Simulation summary

ωB97X-D3(BJ) run on gaseous LaCl2(NHtBu)⁻, doublet, anion of: (tert-butylamido)dichlorolanthanum finished: shortest La–Cl bond length (central atom to ligand) = 2.684 Å, longest La(center)–Cl(ligand) distance = 2.704 Å, La–N interatomic distance = 2.317 Å, Cl–La–Cl interatomic angle = 115 deg, smallest angle subtended at lanthanum by its chlorine and nitrogen neighbours = 106 deg, maximum Cl-La-N angle = 113 deg
ωB97X-D3(BJ) run on gaseous LaCl3(CO)⁻, doublet, anion of: carbonyltrichlorolanthanum finished: shortest La–Cl bond length (central atom to ligand) = 2.671 Å, longest La(center)–Cl(ligand) distance = 2.684 Å, La–C interatomic distance = 2.535 Å, smallest angle subtended at lanthanum by its carbon and chlorine neighbours = 106 deg, maximum C-La-Cl angle = 110 deg, min ∠Cl-La-Cl = 108 deg